Computed values

LiCu3Ge2O6 (space group R-3c), temperature: 300 by Boltzmann equation in r2SCAN -> mean lattice thermal conductivity in r2SCAN at 300 K 14.1 W/(m K), lattice thermal conductivity in its worst direction at 300 K by the Boltzmann equation in r2SCAN 13.08 W/(m K), ratio of the best direction's lattice thermal conductivity to the worst's at 300 K by the Boltzmann equation in r2SCAN 1.11, mean width of the phonons, as a share of their frequency, at 300 K by the Boltzmann equation in r2SCAN 1.55 %, share of the lattice thermal conductivity that is tunnelling between modes at 300 K by the Boltzmann equation in r2SCAN 3.25 %
MgS (space group P42/mnm), temperature: 300 by Boltzmann equation in r2SCAN -> mean lattice thermal conductivity in r2SCAN at 300 K 21.0 W/(m K), lattice thermal conductivity in its worst direction at 300 K by the Boltzmann equation in r2SCAN 18.39 W/(m K), ratio of the best direction's lattice thermal conductivity to the worst's at 300 K by the Boltzmann equation in r2SCAN 1.42, mean width of the phonons, as a share of their frequency, at 300 K by the Boltzmann equation in r2SCAN 0.89 %, share of the lattice thermal conductivity that is tunnelling between modes at 300 K by the Boltzmann equation in r2SCAN 0.78 %